Calculated properties

hydroxylated monoclinic HfO2(-111), with 2.3 terminal OH and 2.3 bridging OH per nm², Hf atom (in ClHHfO; bonded to O and Cl, and to 2 O of the surface) of the adsorbed product of the step (O)2HfCl2* + H2O → (O)2HfCl(OH)* + HCl (earlier: HfCl4 binds at O-H and loses Cl as HCl, then the grafted group loses Cl as HCl to another O-H), coverage 0.76 per nm² by HSE06 ΔSCF on r2SCAN+rVV10 geometries (remark: its lab check passed, but had no case like this; the product may have lower forms; less sure for a transition metal in a compound) => Hf 4f7/2 binding energy shift relative to the substrate peak 0.47 eV
amorphous 5:1:6 indium-gallium-zinc oxide, O atom (bonded to 2 In and 2 Zn; 2.74 Å from the defect) at interstitial H (charge -1; as a hydroxyl; nearest metals Zn at 2.3 Å, Zn at 2.4 Å, In at 2.7 Å, In at 2.7 Å and In at 3.1 Å) by DFT-r2SCAN (remark: such values missed their lab check; a learned potential made the glass; metals trap two of the electrons, and in HSE06 such forms are almost never as stable as charge +1; includes a lasting rearrangement of the glass) => ¹⁷O quadrupole coupling constant (C_Q) -2.20 MHz, EFG tensor asymmetry 0.44